Calculated properties

Compound & Space group & System & Functional & Result \\
\hline
PdAl$_5$ & I4/mcm & - & r2SCAN+SOC & near-Fermi-level density of states (DOS, window half-width ≈ 0.4 eV) 0.248 states/eV per atom \\
Mg$_2$Y$_6$Ga$_3$Si & I4mm & -2.4% biaxial strain in the (001) plane & DFT-PBEsol & near-Fermi-level density of states (DOS, window half-width ≈ 0.4 eV) 0.674 states/eV per atom; energy relative to the unstrained structure 4.736 meV per atom; mean in-plane stress (negative in compression) -1.191 GPa \\